Simulation summary

We ran PBE+D3(BJ) on ZrSnSe$_{4}$ (P-3m1, no. 164) and found that its D$_{calc}$ is 5.815 g/cc, its average distance from each atom to its closest neighbor is 2.706 Å, its unit-cell parameter a is 3.786 Å, its lattice parameter c is 12.09 Å and its Zr-site bond length averaged over the 6 nearest neighbours is 2.697 Å.
We ran PBE+U on Eu$_{3}$Ir$_{3}$Sb$_{4}$ (I-43d, no. 220) and found that its largest atomic spin magnetic moment is 6.700 μB.